formula, symmetry, method, remark, density of states within about 0.2 eV of the Fermi level [states/eV per atom]
In2AlAs3, Cm, r²SCAN, doubtful, 0.358